At the HSE06 on r2SCAN geometries level, an Na atom inserted into amorphous Al2SiO5 (Fermi energy at midgap) (remark: not checked against measurements; a learned potential made the glass) shows an equilibrium charge state of 1 e.

At the harmonic transition-state theory on rev-vdW-DF2 level, the reaction AlH3(N(CH3)3)* → AlH3* + N(CH3)3* on Mo(110) precovered with 10.7 F per nm² (simulation cell of 1.12 nm² in the surface plane) (remark: this method missed its lab check on clean surfaces' barriers; the layer rearranges into a higher form than its reference, and a lower one may exist; an adsorbed state may be short-lived; it may split as it lands; the layer has a lower arrangement that the search missed; the barrier may be too high, as the path starts above the reactants' lowest state; only an estimate, as no saddle converged; may be too fast, as any rise to the separated fragments isn't counted) shows a 200 °C forward rate constant, log10(k/s⁻¹) of -5.4, a 300 °C forward rate constant, log10(k/s⁻¹) of -2.1 and a 400 °C forward rate constant, log10(k/s⁻¹) of 0.2.

According to r2SCAN, the C_{i} defect in AlN (aluminum nitride) (total magnetic moment 1 μB for q = -1 and 0 μB for q = -2, metastable configuration at q = -1) (remark: this method missed its lab check) has a (-/2-) thermodynamic transition level above the valence band edge of 3.76 eV and a (-/2-) thermodynamic transition level below the conduction band edge of 1.15 eV.

At the HSE06 on r2SCAN geometries level, a recoiling Si atom in SiGe in F-43m (bonded to 4 Ge, 144-atom cell at 0 K, kicked about 3° off [-1-1-1], 68° from pointing at a bonded neighbour, on a line that passes 2.1 Å from the Ge atom 4.1 Å ahead, one trajectory after a recoil of 9.95 eV) (remark: not checked against measurements) shows a trajectory's peak potential energy above that of the defect-free crystal of 8.81 eV.

According to RPBE ΔSCF on r2SCAN+rVV10 geometries, an O atom (in OH; bonded to H, and to Si of the surface) of reacted EtCOOH (split into C3H5O (on Co and Si) and OH (on Si)) on clean CoSi2(111) surface with Si–Co–Si trilayer termination (adsorbed at a surface density of 0.91 × 10¹⁴ per cm²) (remark: not checked against measurements; other products may be lower) has a core-level O 1s binding-energy shift (relative to O bonded to H and C in gaseous EtCOOH, after adding the adsorbate-free surface's work function) of -3.63 eV.

At the B2GP-PLYP-D3(BJ)//ωB97X-D3(BJ) level, dissociative electron attachment to gas-phase HOCl yielding OH⁻ + Cl (remark: not checked against measurements) shows a thermochemical onset at 0 K of 0.46 eV.

According to r2SCAN, an O vacancy holding one H in amorphous InGaZnO4 of low density (4.75 g/cm³) (mean over sites, Fermi level at the conduction band minimum, against ½O2 and ½H2) (remark: a learned potential made the glass; not checked against measurements) has a formation energy in charge state +1 of 3.25 eV.

According to r2SCAN, an O atom (bonded to 2 In and 1 Ga; 3.05 Å from the defect) at interstitial H (charge -1; as H on metal; nearest metals Ga at 1.7 Å, In at 1.9 Å, Zn at 2.7 Å, In at 3.1 Å and Zn at 3.2 Å) in amorphous mixed oxide of indium, gallium and zinc in the atomic proportions 1:1:2 (remark: not checked against measurements; a learned potential made the glass; usually not the lowest form at this charge; without the cell's charged background, about 0.2 eV higher per unit of positive charge; with the core hole its sign may differ) has an initial-state O 1s binding energy relative to the average for oxygen in the defect-free film of -0.70 eV and an O 1s binding energy shift in the initial-state approximation, relative to the same atom without the defect of 0.36 eV.

At the transition-state theory on optB88-vdW//r2SCAN+rVV10 level, MoCl5 adsorbed on a full inhibitor layer of (tert-butyl)(dimethylamino)dimethylsilane (bound by SiMe2(tBu)(NMe2) + H* → SiC6H15* + C2H7N; 2.1 per nm²) on a-SiO2 with a surface OH coverage of 4.1 per nm² (cell footprint 1.45 nm², gas pressure set to 10 Pa) (remark: not checked against measurements; one patch of a glass that a learned potential made; the slab has a lower form; with estimated vibrations) shows a log10 of the equilibrium site occupancy (fraction of sites) by the intact molecule at 400 °C, neglecting reactions of -6.4.

According to r2SCAN+rVV10, a surface Hf atom (bonded to 6 O, and to Cl of the adsorbate; 1.4 Å below the adsorbate-free surface's top heavy atom) beside reacted MoOCl4 (split into Cl3MoO (on O) and Cl (on Hf)) on amorphous HfO2 surface at a coverage of 6.7 OH per nm² (adsorbed at a surface density of 0.84 × 10¹⁴ per cm²) (remark: one small patch, and a learned potential made the glass; other products may be lower) has a smallest bonded Hf–O distance of 2.01 Å, a largest bond length d(Hf–O) of 2.29 Å and a surface–adsorbate Hf–Cl bond length of 2.55 Å.

According to HSE06, the Sb_{P} defect in GaP (gallium phosphide) (charge state q = 0) has a Sb–Ga distance to the 4 nearest Ga neighbors of 2.54 Å and a Sb–Ga bond-stretching stiffness for each of the 4 Ga atoms closest to Sb of 7.7 eV/Å².

At the PBE0-D3(BJ)//ωB97X-D3(BJ) level, the gas-phase dissociative ionization e⁻ + SnH2Et → SnHEt + H⁺ + 2 e⁻ (remark: not checked against measurements) shows a thermochemical onset at 0 K of 15.65 eV.

At the r2SCAN level, an O atom (bonded to 3 In and 1 Zn; 3.88 Å from the defect) at an O vacancy holding two H (charge +2; as one H on metal and a hydroxyl; the missing O was bonded to 2 In and 1 Ga; nearest metals Ga at 1.8 Å, In at 2.2 Å, In at 2.4 Å, Ga at 3.4 Å and Zn at 3.5 Å) in amorphous In-Ga-Zn oxide (In:Ga:Zn = 3:1:2) (remark: not checked against measurements; a learned potential made the glass; without the cell's charged background, about 0.2 eV higher per unit of positive charge; with the core hole its sign may differ) shows an initial-state O 1s binding energy relative to the average for oxygen in the defect-free film of 0.19 eV and an O 1s binding energy shift in the initial-state approximation, relative to the same atom without the defect of 0.12 eV.

At the HSE06-D3//r2SCAN+rVV10 level, SiMe2(NMe2)2 adsorbed on a free monolayer of MoS2, with one top S in 16 missing (molecular adsorption, coverage 0.72 nm⁻²) (remark: not checked against measurements) shows an adsorption energy E_ads (negative = exothermic) of -0.86 eV.

According to r2SCAN molecular dynamics, one impact of a neutral 15 eV Ar atom on bare W(110) (incident along the normal, aimed at a point 0.1 Å from the middle of the widest gap between the top atoms, on a line that passes 1.57 Å from W at the top and 1.73 Å from W at the top, slab at 0 K, depths below the host's highest atom, negative above it) (remark: one trajectory, not a mean) has an instantaneous depth of the bombarding particle 1.3 fs into the trajectory of -3.99 Å, an instantaneous depth of the bombarding particle 8.9 fs into the trajectory of -3.34 Å, an instantaneous depth of the bombarding particle 16.6 fs into the trajectory of -2.69 Å, an instantaneous depth of the bombarding particle 24.5 fs into the trajectory of -2.04 Å, an instantaneous depth of the bombarding particle 33 fs into the trajectory of -1.40 Å and an instantaneous depth of the bombarding particle 44.5 fs into the trajectory of -0.85 Å.

According to LAK on r2SCAN geometries, an O atom (neighbours Ga at 1.82 Å (which has 4 O), Zn at 1.96 Å (5 O), Ga at 2.01 Å (5 O), Zn at 2.28 Å (4 O); 3.37 Å from the defect) at interstitial H (charge -1; as H on metal; nearest metals In at 1.8 Å, Zn at 2.2 Å, Zn at 2.9 Å, Zn at 2.9 Å and Ga at 3.1 Å) in amorphous In-Ga-Zn oxide (In:Ga:Zn = 1:3:2) (remark: such values missed their lab check; a learned potential made the glass; usually not the lowest form at this charge; includes a lasting rearrangement of the glass) has a ¹⁷O C_Q of 3.78 MHz and an asymmetry parameter of the nuclear quadrupole interaction of 0.63.

According to r2SCAN, the Cu_{Al} defect in magnesium aluminate spinel (remark: the spin is unsure) has a local magnetic moment on the Cu atom in charge state 0, within its PAW sphere of 0.96 Bohr magnetons and a local magnetic moment on the Cu atom in charge state -1, within its PAW sphere of 0.67 Bohr magnetons.

At the scalar-relativistic r2SCAN level, an isolated pair of neutral F and Ru atoms (lowest electronic state found, spin-unrestricted) shows an expectation value of S² at a separation of 0.5 Å of 3.76, an expectation value of S² at a separation of 0.6 Å of 0.81, an expectation value of S² at a separation of 0.7 Å of 0.78, an expectation value of S² at a separation of 0.8 Å of 0.77, an expectation value of S² at a separation of 0.9 Å of 0.76 and an expectation value of S² at a separation of 1 Å of 0.75.

According to r2SCAN+rVV10, the reaction B-N + H2O → B-OH + H-N of one molecule with one B-N bond in amorphous SiBCN with 8% H (modelled as Si28B24N54C8H10) (at one 1.44 Å bond picked for a low product, with the attacked B bonded to 2 N and 1 C, and the leaving N to 1 H and 2 B at angles of 104° and 114° to the bond, in the product) (remark: the glass is a bond-switching model) has an attacked-B Bader charge of 2.19 e, a Bader charge of the leaving nitrogen of -1.58 e, a net atomic charge of the molecule's O from Bader analysis of -1.44 e and a partial charge (Bader) on the transferred H of 0.41 e.

At the harmonic transition-state theory on r2SCAN+rVV10//rev-vdW-DF2 level, the reaction Ti(N(CH3)2)2Cl* → Ti(N(CH3)2)2* + Cl* on Si-terminated C49-TiSi2(021) (axes a < c < b) (remark: the same calculation in rev-vdW-DF2 missed its lab check on barriers) shows a 200 °C forward rate constant, log10(k/s⁻¹) of 7.7, a 300 °C forward rate constant, log10(k/s⁻¹) of 8.8, a 400 °C forward rate constant, log10(k/s⁻¹) of 9.6 and a 300 °C reverse rate constant per site at unit coverages, log10(k/s⁻¹) of 7.5.

At the ωB97M-V//ωB97X-D3(BJ) level, the gas-phase dissociative ionization e⁻ + AlCl2(OSiMe3) → AlCl(OSiMe3) + Cl⁺ + 2 e⁻ (remark: not checked against measurements) shows a thermochemical onset at 0 K of 18.10 eV.

According to HSE06 on r2SCAN geometries, an In atom (neighbours O at 2.05, 2.15, 2.17, 2.17 and 2.25 Å; nearest metal Ga at 3.09 Å; 4.56 Å from the defect) at an O vacancy (charge +1; the missing O was bonded to 2 In and 1 Ga; nearest metals Ga at 2.0 Å, In at 2.3 Å, In at 2.7 Å, Zn at 3.6 Å and Ga at 3.8 Å) in amorphous mixed oxide of indium, gallium and zinc in the atomic proportions 10:1:1 (remark: a learned potential made the glass; this form is never the stable one in HSE06) has a Ns↑ − Ns↓ in the atom's PAW sphere of 0.006 electrons, a p-orbital spin population in the atom's PAW sphere of 0.002 electrons and a d component of the site-projected spin magnetisation (PAW sphere) of 0.000 electrons.

At the r2SCAN level, N-vacancy defect near the interface between Si4O5N2 and Si(001) (d = 1.9 Å from interface 2 into a-Si4O5N2, local coordination 3 × Si) (remark: one site in one model; one charge is only metastable; a lower state of another sort isn't counted; the same calculation in HSE06 missed its lab check) shows an E(0/-1) − EV, with EV of Si of 1.15 eV.

According to rev-vdW-DF2, BH3/Rh(111) with 1.9 acac nm⁻² preadsorbed (1.57 nm² cell, acac: acetylacetonate) has a net adsorbate charge (Bader partitioning of the electron density) of -0.12 e, a Δφ on adsorption of -0.03 eV and a maximum harmonic vibrational wavenumber of the adsorbate of 1950 cm-1.